{"compound": "La2Rh3Cd", "space_group": "R-3m", "method": "PET-MAD-S 1.6 (machine-learned potential)", "softest optical mode frequency at q = 0 (negative if unstable) [cm-1]": 41.29}
{"compound": "Y2NBi", "space_group": "P4/nmm", "system": "shear strain of +6.75% between the [100] and [001] directions", "method": "HSE06", "calculated band gap Eg [eV]": 0.00}